Q: What does HSE06 give for La incorporated on the Sr sublattice ($\mathrm{La_{Sr}}$) in FeSr$_{2}$H$_{6}$ (Fm$\bar{3}$m)?
A: The HSE06 defect acceptor level above the VBM is 3.73 eV.

Q: What does the study of a defect in HSE06 (on r²SCAN's structures) give for F incorporated on the O sublattice ($\mathrm{F_{O}}$) in potassium orthostannate (P$\bar{1}$)?
A: The HSE06 defect acceptor level above the VBM is 3.26 eV, the ionisation energy of the defect's deepest level with respect to the nearer band edge (HSE06) is 0.75 eV and the donor ionisation energy E$_{CBM}$ − E$_{D}$ from the HSE06 hybrid functional is 0.75 eV.